First-principles data

Compound & Case & Method & Remark & Excess energy of the equally strained parent bulk over the zero-strain bulk monoclinic polymorph (P21/c) [meV per cation] \\
\hline
free-standing (101) slab of polar orthorhombic (Pca21) Hf0.5Zr0.5O2 with 8 cation layers & -3% in-plane biaxial strain, no adsorbates, polar axis along [001], Hf and Zr on alternating planes & r²SCAN on r²SCAN+rVV10 geometries & not checked against measurements & 145.3 \\